Simulation summary

| compound | system | functional | remark | result |
|---|---|---|---|---|
| a-ZrSiO₄ | reaction Si-O + NH3 → Si-NH2 + H-O of one molecule with one Si-O bond, at one 1.68 Å bond picked for a low product, with the attacked Si bonded to 4 O, and the leaving O to 1 Si and 2 Zr at angles of 101° and 129° to the bond, at the transition state | r2SCAN+rVV10 | a learned potential made the glass; other bonds change too | imaginary vibrational frequency with the remaining glass atoms frozen 1127 cm-1; interatomic distance from the attacked Si center to the leaving-group O 1.89 angstrom; Si–N distance (attacked atom to the molecule's N) 1.77 angstrom; internuclear distance r from the transferred H to the N of the attacking molecule 1.51 angstrom; internuclear distance r from the migrating H to the leaving-group O 1.18 angstrom |
| organosilicate glass (SiCOH) with one methyl group to each Si (modelled as Si22C22O33H66) | reaction Si-CH3 + CH3OH → Si-OCH3 + CH4 of one molecule with one Si-CH3 bond, at one 1.85 Å bond picked for a low transition state, with the attacked Si bonded to 2 O and 2 C, and the leaving C to 3 H and 1 Si at angles of 111°, 111° and 112° to the bond, at the transition state | r2SCAN+rVV10 | the glass is a bond-switching model | imaginary vibrational frequency with the remaining glass atoms frozen 927 cm-1; interatomic distance from the attacked Si center to the leaving-group C 2.20 angstrom; Si–O distance (attacked atom to the molecule's O) 1.82 angstrom; internuclear distance r from the transferred H to the O of the attacking molecule 1.09 angstrom; internuclear distance r from the migrating H to the leaving-group C 1.54 angstrom |
| a-Zr₂Al₂O₇ | reaction Zr-O + HBr → Zr-Br + H-O of one molecule with one Zr-O bond, at a typical 2.19 Å Zr–O bond (attacked Zr with CN = 7 to O, leaving O bound to 1 Al + 3 Zr, angles 101°, 105° and 114° to the bond), at the saddle point | r2SCAN+rVV10 | a learned potential made the glass; other bonds change too; the highest of 2 saddles; the attacked bond doesn't fully break | imaginary vibrational frequency with the remaining glass atoms frozen 609 cm-1; interatomic distance from the attacked Zr center to the leaving-group O 2.16 angstrom; Zr–Br distance (attacked atom to the molecule's Br) 2.90 angstrom; internuclear distance r from the transferred H to the Br of the attacking molecule 1.49 angstrom; internuclear distance r from the migrating H to the leaving-group O 2.41 angstrom |
| a-Nb₂O₅ | reaction Nb-O + HF → Nb-F + H-O of one molecule with one Nb-O bond, transition state for attack on a representative 1.83 Å Nb–O bond, attacked Nb coordinated by 5 O, leaving O by 2 Nb at 136° to that bond | r2SCAN+rVV10 | a learned potential made the glass; other bonds change too; the attacked bond doesn't fully break; a higher saddle may lie on the way | imaginary vibrational frequency with the remaining glass atoms frozen 1206 cm-1; interatomic distance from the attacked Nb center to the leaving-group O 2.02 angstrom; Nb–F distance (attacked atom to the molecule's F) 2.20 angstrom; internuclear distance r from the transferred H to the F of the attacking molecule 2.37 angstrom; internuclear distance r from the migrating H to the leaving-group O 1.31 angstrom |
| a-WO₃ | reaction W-O + NH3 → W-NH2 + H-O of one molecule with one W-O bond, transition state for attack on a representative 1.93 Å W–O bond, attacked W coordinated by 6 O, leaving O by 2 W at 109° to that bond | r2SCAN+rVV10 | a learned potential made the glass; its cells are open ones, with large voids; the attacked bond doesn't fully break | imaginary vibrational frequency with the remaining glass atoms frozen 660 cm-1; interatomic distance from the attacked W center to the leaving-group O 2.16 angstrom; W–N distance (attacked atom to the molecule's N) 2.10 angstrom; internuclear distance r from the transferred H to the N of the attacking molecule 1.49 angstrom; internuclear distance r from the migrating H to the leaving-group O 1.07 angstrom |
| a-La₂O₃ | reaction La-O + NH3 → La-NH2 + H-O of one molecule with one La-O bond, TS, typical 2.36 Å La–O bond with attacked La (6 O) and leaving O (4 La, angles to the bond 100°, 120°, 133°) | r2SCAN+rVV10 | a learned potential made the glass; other bonds change too; the attacked bond doesn't fully break; a higher saddle may lie on the way | imaginary vibrational frequency with the remaining glass atoms frozen 733 cm-1; interatomic distance from the attacked La center to the leaving-group O 2.58 angstrom; La–N distance (attacked atom to the molecule's N) 2.90 angstrom; internuclear distance r from the transferred H to the N of the attacking molecule 1.31 angstrom; internuclear distance r from the migrating H to the leaving-group O 1.21 angstrom |
| borosilicate glass with a 4:15 molar ratio of boron to silicon (model composition Si₃₀B₈O₇₂) | reaction B-O + HCl → B-Cl + H-O of one molecule with one B-O bond, at the transition state for a representative 1.36 Å B–O bond, attacked B coordinated by 3 O, leaving O by 1 B and 1 Si at 149° to the bond | r2SCAN+rVV10 | the glass is a bond-switching model; the attacked bond doesn't fully break | imaginary vibrational frequency with the remaining glass atoms frozen 397 cm-1; interatomic distance from the attacked B center to the leaving-group O 1.54 angstrom; B–Cl distance (attacked atom to the molecule's Cl) 2.30 angstrom; internuclear distance r from the transferred H to the Cl of the attacking molecule 1.71 angstrom; internuclear distance r from the migrating H to the leaving-group O 1.09 angstrom |
| a-Na₂Si₂O₅ | reaction Si-O + HF → Si-F + H-O of one molecule with one Si-O bond, transition state for attack on a representative 1.61 Å Si–O bond, attacked Si coordinated by 4 O, leaving O by 2 Si at 162° to that bond | r2SCAN+rVV10 | a learned potential made the glass; other bonds change too; leaves out any barrier to the bond's final parting; a higher saddle may lie on the way | imaginary vibrational frequency with the remaining glass atoms frozen 123 cm-1; interatomic distance from the attacked Si center to the leaving-group O 1.75 angstrom; Si–F distance (attacked atom to the molecule's F) 2.00 angstrom; internuclear distance r from the transferred H to the F of the attacking molecule 1.42 angstrom; internuclear distance r from the migrating H to the leaving-group O 1.04 angstrom |
| amorphous LaAlO3 | reaction Al-O + H2 → Al-H + H-O of one molecule with one Al-O bond, at one 1.81 Å bond picked as typical, with the attacked Al bonded to 5 O, and the leaving O to 2 Al and 1 La at angles of 114° and 125° to the bond, at the transition state | r2SCAN+rVV10 | a learned potential made the glass; other bonds change too; the attacked bond doesn't fully break | imaginary vibrational frequency with the remaining glass atoms frozen 711 cm-1; interatomic distance from the attacked Al center to the leaving-group O 1.89 angstrom; distance between the attacked Al and the attacking H of the molecule 2.13 angstrom; interatomic distance between the reacting molecule's attacking H and the migrating H 1.25 angstrom; internuclear distance r from the migrating H to the leaving-group O 1.08 angstrom |
| H-free amorphous silicon oxycarbide with 9 at.% C (Si₄₂C₁₀O₆₄ model) | reaction Si-O + HBr → Si-Br + H-O of one molecule with one Si-O bond, transition state for attack on a representative 1.63 Å Si–O bond, attacked Si coordinated by 4 O, leaving O by 2 Si at 134° to that bond | r2SCAN+rVV10 | the glass is a bond-switching model; the attacked bond doesn't fully break | imaginary vibrational frequency with the remaining glass atoms frozen 240 cm-1; interatomic distance from the attacked Si center to the leaving-group O 1.83 angstrom; Si–Br distance (attacked atom to the molecule's Br) 2.80 angstrom; internuclear distance r from the transferred H to the Br of the attacking molecule 2.09 angstrom; internuclear distance r from the migrating H to the leaving-group O 1.02 angstrom |
| amorphous SiOCN containing 11 atomic percent hydrogen (modeled as Si₄₀O₄₀N₁₈C₁₀H₁₄) | reaction Si-C + H2S → Si-SH + H-C of one molecule with one Si-C bond, at one 1.98 Å bond picked for a low transition state and for a low product, with the attacked Si bonded to 2 O, 1 N and 1 C, and the leaving C to 2 H and 2 Si at angles of 97°, 109° and 140° to the bond, at the transition state | r2SCAN+rVV10 | the glass is a bond-switching model | imaginary vibrational frequency with the remaining glass atoms frozen 1077 cm-1; interatomic distance from the attacked Si center to the leaving-group C 2.30 angstrom; Si–S distance (attacked atom to the molecule's S) 2.57 angstrom; internuclear distance r from the transferred H to the S of the attacking molecule 1.55 angstrom; internuclear distance r from the migrating H to the leaving-group C 1.50 angstrom |